CsKLi2Te2 [P4mm] by PBEsol -> lowest zone-center optical phonon frequency (negative if imaginary) 56.59 cm⁻¹, mean high-frequency relative permittivity 4.696, average κL at 300 K 1.077 W/m·K, κL perpendicular to c at 300 K 1.366 W/m·K, κL along the c axis at 300 K 0.498 W/m·K, mean κ_lat of the monoisotopic crystal at T = 300 K 1.088 W/m·K
AgTlSe [Pnma] by PBEsol -> lowest zone-center optical phonon frequency (negative if imaginary) 23.28 cm⁻¹
Be2Zn2STe3 [Pmm2] by HISS -> lowest zone-center optical phonon frequency (negative if imaginary) 54.37 cm⁻¹
boron nitride [Fmm2], sheared by +3.6% between the [001] and [010] axes by rVV10 -> lowest zone-center optical phonon frequency (negative if imaginary) 750.4 cm⁻¹